First-principles data

compound & space group & method & remark & highest Γ-point phonon frequency [1/cm] \\
\hline
SrNiPtZn2 & Cmcm & MACE-MPA-0 (machine-learned potential) & without LO-TO splitting & 196 \\